With r²SCAN+rVV10, we obtain for CaSn2Se4F2 (R-3m, #166) a calculated density of 5.22 g/cc, an energy above the lowest-energy combination of other phases of 76 meV/atom and a cohesive energy Ec of 4.06 eV per atom.